{"compound": "ScSi(010) slab with one Ag atom substituted at the Si site 5.4 Å below its Sc-terminated surface", "system": "unit-cell axes c < a < b", "method": "rev-vdW-DF2", "remark": "this method missed its lab check on pure metals", "Ag_Si defect formation energy with chemical potentials from solid Ag and solid Si [eV]": 1.78}
{"compound": "sulfur substituting for silicon with added hydrogen close to the interface between Si4O5N2 and Si(001)", "system": "distance from interface 1 into the Si: 2.9 Å", "method": "r²SCAN", "remark": "one site in one model; not checked against measurements", "binding energy (positive = bound) relative to interstitial H located 5.5 Å into the Si, with the Fermi level at the Si valence band maximum [eV]": 1.51, "energy released on capture of an interstitial H atom from 5.5 Å inside the Si with the Fermi level midway between the VBM and CBM of Si [eV]": 1.89, "binding energy EB in the n-type limit (EF at the Si CBM, reference: H interstitial 5.5 Å into the Si, positive means bound) [eV]": 1.85}
{"compound": "amorphous oxide with a metal composition of In:Ga:Zn = 2:3:1", "system": "O atom (bonded to 1 In and 2 Ga; 3.29 Å from the defect) at an O vacancy holding one H (charge +1; as H on metal; the missing O was bonded to 2 In and 2 Ga; nearest metals In at 2.1 Å, Ga at 2.2 Å, Ga at 2.4 Å, In at 2.5 Å and Zn at 2.9 Å)", "method": "r²SCAN", "remark": "such values missed their lab check; a learned potential made the glass", "oxygen-17 quadrupolar coupling C_Q [MHz]": 5.62, "asymmetry parameter of the nuclear quadrupole interaction": 0.07}
{"compound": "layered hexagonal (held flat) GaN with Mg on 8.33% of the cation sites and Hf on 8.33% of the cation sites", "system": "clamped to the wurtzite phase's (0001) plane at 0% biaxial strain, one quasi-random Ga40Mg4Hf4N48 cell", "method": "r2SCAN+rVV10", "volume per cation site [Å^3]": 22.37, "ratio of the c to the a lattice parameter": 1.535, "in-plane film stress, averaged over the two in-plane directions (tensile > 0) [GPa]": -18.7}
{"compound": "amorphous oxide with a metal composition of In:Ga:Zn = 1:1:2", "system": "H atom (of a hydroxyl; nearest O at 0.970 and 2.43 Å; its O has In at 2.18 Å (which has 6 O), In at 2.19 Å (6 O)) at interstitial H (charge +1; as a hydroxyl; nearest metals In at 2.7 Å, In at 2.8 Å, Zn at 2.9 Å, Zn at 2.9 Å and Ga at 3.1 Å)", "method": "r²SCAN", "remark": "such values missed their lab check, which had only other elements; a learned potential made the glass", "nuclear quadrupole coupling constant C_Q of ²H [MHz]": 0.289, "asymmetry parameter of the nuclear quadrupole interaction": 0.03}
{"compound": "amorphous In-Ga oxide (In:Ga = 3:1)", "system": "O atom (bonded to 2 In and 1 Ga at 1.91 to 2.10 Å), defect-free, quenched sample 5", "method": "r²SCAN", "remark": "such values missed their lab check; a learned potential made the glass", "oxygen-17 quadrupolar coupling C_Q [MHz]": 4.55, "asymmetry parameter of the nuclear quadrupole interaction": 0.33}
{"compound": "ZnGaInO4", "space_group": "P2/m", "system": "Zn–Si defect pair (Zn_Ga–Si_Ga), ordered cation arrangement, net magnetization 1 μB (q = +1), 0 μB (q = 0)", "method": "HISS + one-dimensional multiphonon theory with HSE06 coupling", "remark": "the carrier changes its orbital on the way; other routes probably dominate; such values missed their lab check badly, and real capture can be far faster", "electron capture cross-section σn at room temperature via direct multiphonon emission, defect charge q = +1 before capture [cm²]": 3.2e-23}
{"compound": "Mo_Si at the (211) twin boundary in C11b WSi2", "system": "1 solute atom per 0.85 nm²", "method": "RPBE", "remark": "not checked against measurements", "Rice-Wang change in work of separation per solute atom, solute at its most stable site on either fracture surface (negative if embrittling) [eV]": 0.14}
{"compound": "aniline adsorbed on α-quartz SiO2(10-10) with 7.6 vicinal silanols per nm²", "system": "molecular adsorption, coverage 0.76 nm⁻²", "method": "RPBE-D3//r2SCAN+rVV10", "remark": "the same calculation in r2SCAN+rVV10 missed its lab check", "adsorption energy, negative when adsorption is favourable [eV]": -0.69}
{"compound": "Mo2C", "space_group": "Pbcn", "system": "Si incorporated on the C sublattice (Si_C), element-rich limits at μi = μi(pure element) or where a vacancy formation energy reaches zero, other compounds neglected", "method": "r²SCAN", "remark": "not checked against measurements", "heat of solution of bulk silicon at the Mo-rich limit [eV]": 2.67, "heat of solution of bulk silicon at the C-rich limit [eV]": 3.18}
{"compound": "bare (111) surface of cubic bixbyite Y2O3", "system": "C atom (in C2H5S; bonded to 3 H and C) of reacted EtSH (split into C2H5S (on Y) and H (on O)), areal coverage of 0.52 per square nanometer", "method": "r2SCAN+rVV10", "remark": "other products may be lower", "length of the C–H bond [angstrom]": 1.09, "C–C bond length [angstrom]": 1.52, "height relative to the topmost heavy atom of the surface before adsorption [angstrom]": 2.9}
{"compound": "aqueous cleavage of the Si-P bond of SiH2(OH)-PH2 (a cluster model of phosphorus-doped silicon) by HF with H3O⁺", "system": "3 more waters included explicitly, 1 mol dm⁻³ etchant with its components already associated, proceeds associatively", "method": "LC-ωPBE-D3(BJ)/SMD//B3LYP-D4", "remark": "this method missed its lab check", "ΔG‡(25 °C, largest rise from reactants or any earlier minimum) [kJ mol⁻¹]": 50.8, "log10 of the pseudo-first-order Eyring rate constant per bond in s⁻¹ at 25 °C and 1 mol/L preassociated etchant": 3.9}
{"compound": "bare Ir(111)", "system": "band of the antisymmetric deformation of CH3 bonded to C (2 modes per cell) at the reacting site before the step Et* + H* → C2H6 (earlier: C2H6 dissociates at a bond to H), 1.0 nm² cell", "method": "GGA-PBEsol", "remark": "such values missed their lab check in r2SCAN+rVV10", "intensity-weighted mean harmonic frequency [cm^-1]": 1346}
{"compound": "OH-covered (0001) face of α-Al2O3 bearing 15.3 bridging OH groups per square nanometre", "system": "ordered monolayer of the silanetriol C11H27NO3Si (O-H* + R-Si(OH)3 → O-Si(OH)2R* + H2O, R = 11-aminoundecyl)", "method": "r2SCAN+rVV10 on rev-vdW-DF2 geometries", "remark": "this kind of calculation missed its lab check; the silanes aren't cross-linked", "packing density with the lower energy per molecule (3.41 vs. 5.11) [molecules/nm²]": 3.41}
{"compound": "the reaction AlH3F* + ZrF3* → ZrHF3* + AlH2F* on Al-terminated D023-ZrAl3(110)", "method": "harmonic transition-state theory on r2SCAN+rVV10//rev-vdW-DF2", "remark": "the same calculation in rev-vdW-DF2 missed its lab check on barriers", "log10 of the forward reaction rate per site in s⁻¹ at unit coverages and 200 °C": 10.6, "log10 of the forward reaction rate per site in s⁻¹ at unit coverages and 300 °C": 11.1, "log10 of the forward reaction rate per site in s⁻¹ at unit coverages and 400 °C": 11.4, "lg(k_rev/s⁻¹) at 300 °C, site-normalised, unit coverages": 3.9}
{"compound": "Si(110) covered with hydrogen except at the reacting site", "system": "band of the umbrella of SiH3 bonded to Si (mixed with the umbrella of SiH3 bonded to Ge; one mode per cell) at the reacting site after the step Si2H6(g) → SiH3* + SiH3* (at two bonded surface atoms (bare Si and bare Ge)), cell covering 1.3 square nanometres", "method": "r2SCAN+rVV10", "remark": "the product may have lower forms", "harmonic frequency [cm^-1]": 876, "harmonic vibrational frequency upon H-to-D isotopic substitution [cm^-1]": 647}
{"compound": "amorphous indium zinc oxide with an atomic In:Zn ratio of 2:1", "system": "In atom (bonded to 5 O; 3.94 Å from the defect) at interstitial H (charge +1; as a hydroxyl; nearest metals In at 2.6 Å, In at 2.6 Å, In at 2.9 Å, In at 3.4 Å and In at 3.5 Å)", "method": "r²SCAN", "remark": "not checked against measurements; a learned potential made the glass; without the cell's charged background, about 0.2 eV higher per unit of positive charge; with the core hole its sign may differ", "initial-state indium 1s core-electron binding energy minus its mean value in the film without defects [eV]": -0.30, "initial-state In 1s core-level binding energy shift relative to the same atom in the defect-free structure [eV]": -0.02}
{"compound": "bixbyite In2O3", "system": "Pd incorporated on the In sublattice (Pd_In), In sublattice position coordinated by 6 O atoms, mean separation 2.18 Å, total spin magnetization 0 μB (charge state +1), 1 μB (charge state 0)", "method": "HSE", "remark": "the host also self-traps holes; such values missed their lab check", "emission FWHM at 0 K for hole capture in charge state 0 [eV]": 0.52}
{"compound": "monoclinic ZrO2", "space_group": "P21/c", "system": "Ca on Zr's site next to a vacancy of O, in its lowest form at each charge", "method": "DD-r2SCAN", "remark": "its two charges lie on unlike sites or axes; not checked against measurements", "(-/0) CTL above the VBM [eV]": 4.58, "pressure coefficient of the energy separation from the VBM up to the (0/-1) level [meV/GPa]": 9, "rate of change with pressure of EC − ET for the (0/-1) level [meV/GPa]": -7}
{"compound": "the aqueous cleavage of the Al-O bond of [Al(OH)3-OSi(OH)3]⁻ (a cluster model of a silicate of Al) by HF2⁻", "system": "3 further explicit waters, etchant at 1 mol/L, a path on which the metal first binds the new group", "method": "LC-ωPBE-D3(BJ)/SMD//B3LYP-D4", "remark": "this method missed its lab check; the change with temperature is unreliable; continuum solvation is poor at so high a charge; the metal has fewer neighbors than in many solids, so may react far more easily than its film; the metal may hold too few waters; ωB97M-V's barriers on metals are below measured ones; forms with a further bridge, which can be much lower, were left out", "log10 of the reaction rate per bond in 1/s from the Eyring equation at 80 °C with 1 M etchant": 5.8}
{"compound": "the aqueous cleavage of the Sn-O bond of SnF3-OSi(OH)3 (a cluster model of a silicate of Sn) by water", "system": "3 further explicit waters, in pure water, hydrolysis", "method": "PBE0-D3(BJ)/SMD//B3LYP-D4", "remark": "this method missed its lab check; includes the metal's uptake of water; the metal may hold too few waters; forms with a further bridge, which can be much lower, were left out", "reactant-complex free energy at 25 °C, referenced to the free reactants [kJ mol⁻¹]": -122.8, "Gibbs free energy of activation for Sn–O bond cleavage at 25 °C relative to the separated reactants [kJ mol⁻¹]": -50.4, "relative free energy of the product complex (PC) at 25 °C, with the sum of the isolated reactants set to zero [kJ mol⁻¹]": -103.0}
{"compound": "amorphous oxide with a metal composition of In:Ga:Zn = 4:1:1", "system": "O atom (bonded to 2 In and 1 Ga; 2.83 Å from the defect) at interstitial H (charge -1; as H on metal; nearest metals In at 1.8 Å, In at 2.1 Å, Zn at 3.0 Å, In at 3.1 Å and In at 3.4 Å)", "method": "HSE06 on r2SCAN geometries", "remark": "such values missed their lab check; a learned potential made the glass; usually not the lowest form at this charge", "oxygen-17 quadrupolar coupling C_Q [MHz]": 4.52}
{"compound": "ZrHfO4", "space_group": "Pc", "system": "O–W defect pair (O_i–W_Hf), polar orthorhombic phase, Hf and Zr in alternate (001) planes, charge -2, spin 1, about C1 symmetry, nucleus: Hf with 7 O at 2.05 to 2.24 Å, 3.5 Å from the atom with the most spin", "method": "HSE", "remark": "hardly checked against measurements for such a metal; the isotropic part lacks core polarization", "¹⁷⁷Hf A-tensor eigenvalue of smallest magnitude [MHz]": 9.97, "hafnium-177 hyperfine interaction tensor eigenvalue with the middle absolute value [MHz]": 10.4, "largest-magnitude principal value of the ¹⁷⁷Hf hyperfine tensor [MHz]": 11.4}
{"compound": "bare Co(0001) slab", "system": "surface Co atom (bonded to H and 9 Co, and to Si of the adsorbate; 0.1 Å above the adsorbate-free surface's top heavy atom; one of 3 alike) beside the adsorbed product of the step SiH2* → SiH* + H* (earlier: SiH4 dissociates at its bond to H, then the fragment gives H to the face), areal coverage of 1.19 per square nanometer", "method": "RPBE ΔSCF on r2SCAN+rVV10 geometries", "remark": "its lab check passed, but had no case like this; its calibration, in a metal, may not carry over; the product may have lower forms; about the mean of a spin-split line", "Co 2p3/2 core-level binding energy (CLBE, Fermi-level reference, aligned to one measured peak) [eV]": 778.25}
{"compound": "the gas-phase ion-pair formation e⁻ + GaH(NMe2)2 → Ga(NMe2)2⁺ + H⁻ + e⁻", "method": "CCSD(T)//ωB97X-D3(BJ)", "remark": "not checked against measurements", "thermochemical threshold at 0 K [eV]": 8.99}
{"compound": "hydroxylated (001) surface of anatase TiO2 with 4.7 terminal OH groups per nm²", "system": "surface Ti atom (bonded to 5 O, and to O of the adsorbate; 1.5 Å below the adsorbate-free surface's top heavy atom) beside the adsorbed product of the step O-Ti(OMe)3* + H2O → O-Ti(OH)(OMe)2* + MeOH (earlier: Ti(OMe)4 monomer binds at O-H and loses OMe as MeOH), areal coverage of 0.78 per square nanometer", "method": "PBEsol ΔSCF on r2SCAN+rVV10 geometries", "remark": "its lab check passed, but had no case like this; the real surface's full reconstruction is left out; its calibration, in a metal, may not carry over; the product may have lower forms; less sure for a transition metal in a compound", "Ti 2p3/2 BE (vs. E_vac of the adsorbate-free surface, one-point calibration to experiment) [eV]": 462.96}
{"compound": "Co substituting for Si at the (113) twin boundary in C54 TiSi2", "system": "1.4 solute atoms per nm², with a the shortest axis and c the longest", "method": "r2SCAN + Landauer transport", "remark": "this method missed its lab check on pure metals' clean boundaries; the solute changed the boundary's structure; may not be converged", "RA_doped − RA_clean [fΩ m²]": 0.25, "specific resistance [fΩ m²]": 1.92, "R̄ [%]": 53.5, "G/A (Landauer) [×10¹⁵ S/m²]": 0.2792}
{"compound": "SiO2 on Si(001) (model 3)", "system": "Si dangling bond (backed by three Si, a centre of the Pb family) with added NH2 (charge 0; 0.1 Å into the amorphous SiO2 from the interface; nearest its centre are N at 0.2 Å, H at 1.1 Å and H at 1.1 Å) in a stack", "method": "PBEsol on HSE06 geometries", "remark": "atoms' shifts narrowly missed their lab check; one small model of the interface", "average initial-state Si 2p BE shift due to the defect for 2 atoms 4.0 Å from its center [eV]": 0.03, "Si 2p ΔBE due to the defect (initial state, single atom, r = 4.2 Å from the defect centre) [eV]": 0.03, "average initial-state O 1s BE shift due to the defect for 2 atoms 4.3 Å from its center [eV]": 0.02, "O 1s ΔBE due to the defect (initial state, single atom, r = 4.6 Å from the defect centre) [eV]": 0.07, "Si 2p ΔBE due to the defect (initial state, single atom, r = 4.6 Å from the defect centre) [eV]": 0.09}
{"compound": "Si-rich hydrogenated amorphous silicon nitride (a-SiN:H, 13 at.% H, Si52N56H16 supercell)", "system": "reaction Si-Si + H2 → Si-H + H-Si of one molecule with one Si-Si bond, one site selected for a low-lying transition state, d(Si–Si) = 2.6 Å, attacked Si with 2 N and 2 Si neighbors, leaving Si with 1 N and 3 Si, ∠ at the latter = 109°, 112° and 126° from this bond", "method": "PBE0-D3(BJ) on r2SCAN+rVV10 geometries", "remark": "not checked against measurements; the glass is a bond-switching model", "initial-state energy (molecule next to the bond) referenced to the free gas and the bare glass [eV]": -0.16}
{"compound": "the reaction Ni(tmeda)Cl2* → Ni(CH3N(CH3)CH2CHN(CH3)CH3)Cl2* + H* on Al/Ni-terminated NiAl(110) precovered with 3.0 CH3CH(CH2)CH3 per nm²", "system": "1.64 nm² cell, tmeda: tetramethylethylenediamine", "method": "RPBE//rev-vdW-DF2", "remark": "the layer rearranges into a higher form than its reference, and a lower one may exist; may be bound too weakly, as this method favours another spin", "saddle-point energy with respect to the gaseous reactant [eV]": 4.46, "change in transition-state energy from the clean surface, with both energies relative to the gas [eV]": 1.91}
{"compound": "diamond-cubic Ge", "space_group": "Fd-3m", "system": "P–Bi defect pair (P_Ge–Bi_Ge), at the measured lattice, charge +1, spin 1/2, about Cs symmetry, nucleus: Ge with 4 Ge at 2.44 to 2.45 Å, 8.35 Å from the atom with the most spin, mean of 2 alike", "method": "HSE", "remark": "this charge is never the stable one; the isotropic part lacks core polarization", "germanium-73 hyperfine tensor eigenvalue closest to zero [MHz]": -15.1, "germanium-73 hyperfine tensor eigenvalue with the middle absolute value [MHz]": -15.4, "principal ⁷³Ge HFCC of greatest magnitude [MHz]": -17.5}
{"compound": "amorphous indium gallium oxide with an atomic In:Ga ratio of 2:1", "system": "H atom (neighbours Ga at 1.65 Å (which has 3 O), In at 2.11 Å (5 O); nearest O at 2.69 and 2.76 Å) at an O vacancy holding one H (charge +1; as H on metal; the missing O was bonded to 2 In and 1 Ga; nearest metals Ga at 1.9 Å, In at 2.1 Å, In at 2.7 Å, In at 3.3 Å and In at 3.5 Å)", "method": "HSE06 on r2SCAN geometries", "remark": "such values missed their lab check, which had only other elements; a learned potential made the glass", "nuclear quadrupole coupling constant C_Q of ²H [MHz]": 0.067, "asymmetry parameter of the nuclear quadrupole interaction": 0.18}